DFT results

* GaZnTm (P6_3/mmc, No. 194): r2SCAN lightness in the CIE L*a*b* color space 76, colour parameter a* 6, CIE b* 12, CIE 1976 a,b chroma 13
* InZnNi4Hf2 (P-3m1, No. 164): r2SCAN lightness in the CIE L*a*b* color space 72, colour parameter a* 6, CIE b* -1, CIE 1976 a,b chroma 6